First-principles data

1. PbCdSnSe$_3$ (P3m1): DFT-PBEsol (remark: doubtful: the gap is so narrow that the bands may be crossed or inverted) calculated band gap 0.08 eV
2. MoSi (Cmcm): DFT-r2SCAN calculated band gap 0.00 eV
3. CoPb$_2$I$_6$ (C2/m): rVV10 calculated band gap 0.36 eV
4. Hf3SnS8 (P2): DFT-HSE06 calculated band gap 0.98 eV
5. CsRbK2BeAs2 (R3m): HISS calculated band gap 1.53 eV
6. BiInSb2S6 (R3m): DFT (LDA) calculated band gap 0.33 eV
7. CaSbNO$_2$ (Ima2), lattice parameters set to SrSbNO$_2$ values: revPBE0 calculated band gap 1.89 eV
8. A15 V3Ge (Pm-3n), +2.4% uniaxial strain along [110]: DFT-r2SCAN calculated band gap 0.00 eV [observed: unstrained V3Ge (A15, Pm-3n): band gap 0 eV (a metal, no gap)]
9. alpha-KrF$_2$, at 8 gigapascals: HSE06+D3 calculated band gap 4.92 eV
10. Ca2AuO2Cl (R-3m), on the lattice of Ca2AuO2Br: HSEsol calculated band gap 4.11 eV
11. wurtz-stannite Cu$_2$ZnSiS$_4$: PBEsol+D3 calculated band gap 1.64 eV [observed: band gap 3.25 eV (orthorhombic, wurtzite-derived)]
12. ordered Zr$_{0.5}$Ti$_{0.5}$Se$_2$ (P2/m), (100) in-plane biaxial strain of +3%, no out-of-plane cell relaxation: HSE06+D3(BJ) (remark: doubtful) calculated band gap 0.35 eV
13. Li$_6$OTe$_2$ (Fm$\bar{3}$m): DD-RSH-CAM calculated band gap 2.20 eV
14. ordered Mg$_{0.5}$Cd$_{0.5}$Se (R3m), -3.6% uniaxial strain parallel to [0001]: B3LYP calculated band gap 2.59 eV
15. Ga$_2$SbTe$_4$ (I4/m): DFT-HSE06 calculated band gap 0.00 eV
16. HgTl$_2$F$_2$ (I4/mmm): DFT-HSE06 calculated band gap 1.49 eV
17. SnGeSeTe (P4mm), at 3 gigapascals: DFT-PBEsol calculated band gap 0.00 eV
18. PbZn$_3$S$_2$Se$_2$ (Cmm2): DD-r2SCANH calculated band gap 1.86 eV
19. Sc$_8$Zr$_2$ZnHg (I4/mmm), +1% uniaxial strain parallel to [110]: DFT-PBEsol calculated band gap 0.00 eV
20. In$_3$Bi$_2$ (P$\bar{3}$m1), lattice parameters set to In$_3$Sb$_2$ values: DFT-HSE06 calculated band gap 0.00 eV
21. ordered CdS$_{0.25}$Se$_{0.75}$ (Pm): GW (G0W0@HSE06) calculated band gap 1.76 eV
22. Hg2Zn3CdSe6 (P1): DFT-HSE06 calculated band gap 1.21 eV
23. NaO (P42/mnm): BLYP calculated band gap 2.20 eV
24. Ti4PtCu (Cmmm): r2SCAN+SOC calculated band gap 0.00 eV